Relaxed structures from a DFT study of one Pb atom on free-standing monolayer 1H-TaS2 with one Ta vacancy

They can include metastable forms and reference structures, such as a clean host or a free molecule. Learned potentials proposed many of the starting structures, and made any amorphous part.

A slab (S32Ta15, net moment 1.1 μB), relaxed in rev-vdW-DF2:
47
Lattice="13.3021 0 0 -6.6511 11.52 0 0 0 17" pbc="T T F"
S -4.892 10.504 6.839
S 4.892 10.505 6.84
S 6.639 1.915 6.936
S -0.001 2.02 6.853
S -1.689 4.81 6.942
S 1.684 4.802 6.935
S 4.984 4.801 6.924
S 8.313 4.813 6.936
S -3.333 7.665 6.939
S 3.331 7.656 6.932
S -1.657 10.574 6.94
S 1.639 10.576 6.939
S 3.293 1.901 6.975
S 9.988 1.914 6.975
S -0.001 7.679 6.994
S 6.652 7.715 6.968
Ta -1.531 2.847 8.494
Ta 1.556 2.859 8.507
Ta 4.974 2.896 8.502
Ta 8.291 2.893 8.497
Ta 0.009 5.68 8.499
Ta -3.32 5.771 8.502
Ta 3.328 5.758 8.498
Ta 6.63 5.764 8.499
Ta -1.722 8.674 8.501
Ta 1.736 8.672 8.497
Ta 4.953 8.743 8.497
Ta -4.952 8.765 8.499
Ta -3.415 11.426 8.506
Ta 3.42 11.422 8.491
Ta -0.007 11.51 8.499
S 3.295 1.903 10.035
S 9.99 1.911 10.013
S 0.004 7.679 10.004
S 6.65 7.717 10.028
S 6.642 1.915 10.063
S -1.686 4.808 10.056
S 1.687 4.809 10.066
S 4.984 4.804 10.076
S 8.313 4.811 10.063
S -3.334 7.665 10.063
S 3.333 7.658 10.062
S 4.898 10.511 10.143
S -1.651 10.575 10.064
S 1.646 10.576 10.053
S -0.002 2.032 10.156
S -4.897 10.507 10.161
